IrBiO4 in P21/c, monoclinic / vdW-DF-cx (remark: doubtful: it includes the strain energy of another functional's geometry) / formation energy: -1.1 eV/atom
MnPt3O8 in R-3m, rhombohedral, two-dimensional crystal, 1L / optB88-vdW (remark: not the ground state; doubtful: it includes the strain energy of another functional's geometry) / formation energy: -0.9 eV/atom
Ga3B2P3Sb2 in R3m, rhombohedral / r2SCAN+SOC (remark: doubtful: it includes the strain energy of another functional's geometry) / formation energy: 0.0 eV/atom
Fe2PtAu in P4/mmm, tetragonal / rMS-RPBEl (remark: doubtful: it includes the strain energy of another functional's geometry) / formation energy: -0.1 eV/atom
majindeite (Mg2Mo3O8) / LDA (remark: doubtful: it includes the strain energy of another functional's geometry) / formation energy: -2.4 eV/atom
Au2Zn2In in P4/mbm, tetragonal / SG4 (remark: doubtful: it includes the strain energy of another functional's geometry) / formation energy: -0.1 eV/atom
Al5Se8 in F-43m, cubic / PBEsol+D3 (remark: doubtful: it includes the strain energy of another functional's geometry) / formation energy: -0.8 eV/atom
RhPt2 in I41/amd, tetragonal / TM (remark: doubtful: it includes the strain energy of another functional's geometry) / formation energy: 0.0 eV/atom
MoIr2 in Cmcm, orthorhombic / r2SCAN / formation energy: -0.3 eV/atom
HgZn2S3 in Cmc21 / PBEsol / formation energy: -0.6 eV/atom
SrSc2S4 in Cmcm, orthorhombic / MACE-MPA-0 (machine-learned potential) / formation energy: -2.0 eV/atom
Ir2MnTe6 in C2/m, monoclinic / HSE06 (remark: doubtful: it includes the strain energy of another functional's geometry) / formation energy: -0.4 eV/atom
NaCuP6O16 in C2/m / r2SCAN / formation energy: -2.1 eV/atom
La4P4SeS3 in Pmn21, orthorhombic / r2SCAN / formation energy: -1.9 eV/atom
Hf11TiN16 in Pm, monoclinic / HSE06 / formation energy: -1.7 eV/atom
RbNiInCl6 in P312, trigonal / MACE-MPA-0 (machine-learned potential) / formation energy: -1.3 eV/atom
GeSi5 in P21/m, monoclinic / LDA (remark: doubtful: it includes the strain energy of another functional's geometry) / formation energy: 0.0 eV/atom
Sb4STe5 in C2/m, monoclinic / PET-MAD-S 1.6+D3(BJ) (machine-learned potential) / formation energy: -0.2 eV/atom
RhPd3As8 in R-3, rhombohedral / LDA (remark: doubtful: it includes the strain energy of another functional's geometry) / formation energy: -0.4 eV/atom
RhSb3S8 in R-3m, rhombohedral / r2SCAN+D3(BJ) / formation energy: -0.4 eV/atom
Eu4NiPtCu2Al8 in Cm, monoclinic / r2SCAN / formation energy: -0.6 eV/atom
V6Mo2Mn in C2/m, monoclinic / HSE06 (remark: doubtful: it includes the strain energy of another functional's geometry) / formation energy: 0.1 eV/atom
Hf3ZrN3 in R3m, rhombohedral / r2SCAN / formation energy: -1.6 eV/atom
La3Pd in Cmcm, orthorhombic / OFR2 (remark: doubtful: it includes the strain energy of another functional's geometry) / formation energy: -0.4 eV/atom